{"formula": "the reaction Ni(CH2CHCH2)(Cp)* → Ni(CH2CHCH)(Cp)* + H* on Ni-terminated δ-Ni2Si(100) (axes b < a < c) precovered with 22.9 Ni per nm²", "case": "1.05 nm² cell", "xc": "rev-vdW-DF2", "remark": "this method missed its lab check on clean surfaces' barriers; the barrier may be too high, as the path starts above the reactants' lowest state; the program warned about an electronic state; it binds differently on the clean surface", "difference in gas-referenced transition-state energy between the covered and clean surfaces (covered − clean) [eV]": -0.76}